Computed values

| Formula | Symmetry | System | Theory | Remark | Result |
|---|---|---|---|---|---|
| amorphous In-Ga mixed oxide with a molar In-to-Ga ratio of 3:1 | - | O atom (neighbours In at 2.07 Å (which has 4 O), In at 2.15 Å (6 O), In at 2.20 Å (6 O); 2.83 Å from the defect) at an O vacancy (charge 0; the missing O was bonded to 2 In and 1 Ga; nearest metals Ga at 1.6 Å, In at 2.0 Å, In at 2.2 Å, Ga at 3.0 Å and In at 3.5 Å) | LAK ΔSCF on r²SCAN geometries | not checked against measurements; a learned potential made the glass | oxygen 1s core-level binding energy minus its mean value in the film without defects -0.23 eV |
| gas-phase PtI2 fragmenting into PtI and atomic iodine | - | - | CCSD(T)//ωB97X-D3(BJ) | not checked against measurements; includes a large, rough spin-orbit shift | BDE at 0 K 2.57 eV |
| pyrite-type PtBi2 | Pa-3, No. 205 | structure optimized with r2SCAN | HSE06 + Boltzmann transport with a constant relaxation time | the same calculation in r2SCAN missed its lab check on Hall coefficients for a constant mean free path; without dispersion, so weakly bound layers or chains may lie too far apart; the mean Hall coefficient's sign depends on the scattering that is assumed | ordinary Hall coefficient for ω_cτ ≪ 1 at 295 K (R_H < 0 for electrons) -3.08 ×10⁻¹⁰ m³/C |
| Ge:Bi (Fd-3m, [Bi] = 2.0×10²⁰ cm⁻³, 0.463% of Ge sites) | - | neutral dopants in a periodic supercell, undoped r2SCAN lattice parameters, without SOC, CBM taken at L | LAK on r²SCAN geometries | not checked against measurements; the sampled k-points may miss some valleys | Fermi energy measured from the bottom of the conduction band 0.179 eV |